Calculated properties

hydroxylated monoclinic ZrO2(-111), with 4.5 bridging OH per nm², surface Zr atom (bonded to 6 O, and to O of the adsorbate; 1.7 Å below the adsorbate-free surface's top heavy atom; one of 2 alike) beside the adsorbed product of the step OH* + CF3COOH → O2CCF3* + H2O, coverage 0.75 per nm² | PBEsol ΔSCF on r2SCAN+rVV10 geometries (remark: its lab check passed, but had no case like this; its calibration, in a metal, may not carry over; the product may have lower forms; less sure for a transition metal in a compound) | Zr 3d5/2 core ionization energy (relative to the vacuum level of the surface with no adsorbate, calibrated using one experimental peak): 185.91 eV